Task: estimate the G0W0 with spin-orbit coupling result for Tl3InCl4 (space group Pmm2).
Answer: theoretical band-gap energy 3.0 eV

Q: What does r2SCAN give for LaInMo2O8 (space group P4/nnc)?
A: The theoretical band-gap energy is 3.0 eV.

Q: What does HSE06 give for mixed-valence perovskite CsAuCl3?
A: The theoretical band-gap energy is 1.0 eV.

Q: What does r2SCAN give for monoclinic Na2Ti5O11 (space group C2/m)?
A: The theoretical band-gap energy is 3.4 eV.

Q: What does r2SCAN+rVV10 give for Sr2As (space group I4/mmm)?
A: The theoretical band-gap energy is 0.0 eV.

Task: estimate the vdW-DF-cx result for rhombohedral Ge2TeBr2 (space group R-3m).
Answer: theoretical band-gap energy 1.5 eV

Q: What does r2SCAN give for orthorhombic KHfF5 (space group Cmcm)?
A: The theoretical band-gap energy is 8.2 eV.

Q: What does DD-r2SCANH with spin-orbit coupling give for trigonal RbSrBiO3 (space group P-3)?
A: The theoretical band-gap energy is 5.2 eV.

Task: estimate the r2SCAN result for Li2RhBeP2 (space group P-4m2).
Answer: theoretical band-gap energy 0.0 eV

When Cs2AgSbBr6 (double perovskite, Fm-3m) is measured, the band gap is 1.64 eV (indirect).
Q: What does GW (G0W0 from r2SCAN) give for trigonal Cs2AgSbBr6 (space group P-3m1) (start: r²SCAN)?
A: The theoretical band-gap energy is 3.9 eV.

Task: estimate the r2SCAN+rVV10 result for CrSe (space group P4/nmm).
Answer: theoretical band-gap energy 0.0 eV

Q: What does r2SCAN+U give for Ni7FeO8 (space group Fm-3m)?
A: The theoretical band-gap energy is 1.9 eV.

Task: estimate the HSE06 result for triclinic LuHfO3F (space group P-1).
Answer: theoretical band-gap energy 6.2 eV

Q: What does HSE06 give for orthorhombic Ba2BiBrCl6 (space group Imm2)?
A: The theoretical band-gap energy is 3.0 eV.

Q: What does HSE06 give for Sr3Bi2O3Te3 (space group R3m)?
A: The theoretical band-gap energy is 1.3 eV.

Q: What does an optimally tuned hybrid with spin-orbit coupling give for triclinic NaZn3GaO5 (space group P1)?
A: The theoretical band-gap energy is 4.1 eV.